DFT results

Within r2SCAN meta-GGA, rhombohedral Y₄Zn₃Sn (R-3m) is found to have a modulus of rigidity (G) of 36.9 GPa, a tensile modulus of 93.2 GPa, a Poisson's ratio ν of 0.26, a volumetric mass density of 5.88 g/cm^3, a B of 65.5 GPa and an A^U of 0.89. Within r2SCAN meta-GGA, cubic MgTiPtCu (F-43m) is found to have a modulus of rigidity (G) of 53.6 GPa, a tensile modulus of 143 GPa, a Poisson's ratio ν of 0.33, a volumetric mass density of 9.15 g/cm^3, a B of 144 GPa and an A^U of 1.8.